With PBEsol, we obtain for bcc Au a density of states within about 0.2 eV of the Fermi level of 0.285 states/eV per atom, a mean Fermi velocity of 13.96 10⁵ m/s, an elastic constant C11 of 165.7 GPa, an elastic constant C12 of 176.3 GPa and an elastic constant C44 of 73.38 GPa.
Calculations on rutile IrO2 with PBEsol yield a density of states within about 0.2 eV of the Fermi level of 0.477 states/eV per atom, a Drude plasma energy (mean over directions) of 3.917 eV, a Drude plasma energy (in the basal plane) of 4.220 eV, a Drude plasma energy (along c) of 3.225 eV, a resistivity times mean free path, ρλ (mean over directions) of 11.87 10⁻¹⁶ Ω m² and a resistivity times mean free path, ρλ (in the basal plane) of 10.65 10⁻¹⁶ Ω m².
Measurements on unstrained ZrSiO4 (zircon, I41/amd) find an electronic permittivity of 3.84 (above 10^12 Hz) and a refractive index of 1.923 (white light). With r2SCAN, we obtain for zircon-type ZrSiO4 (ε = -4.5% along [110], all other strain components zero) a lowest optical phonon at the zone centre (negative if imaginary) of 87.17 cm⁻¹, a mean electronic relative permittivity of 3.868 and a long-wavelength refractive index (mean over directions) of 1.967.
Calculations on trigonal Tl2Al2SSe3 in P3m1, no. 156 (-2.4% [1-100] uniaxial strain) with r2SCAN+rVV10 yield a computed band gap of 0.92 eV.